Computed values

Within rev-vdW-DF2, CH3NHCH adsorbed on Ni(111) is found to have a minimum bond length from adsorbed-species carbon to surface nickel of 1.89 Å, a minimum bond length from adsorbed-species nitrogen to surface nickel of 1.98 Å, a length of the longest C-H bond within the adsorbed species of 1.11 Å, a length of the longest C-N bond within the adsorbed species of 1.48 Å and a r(N–H) within the adsorbate of 1.03 Å.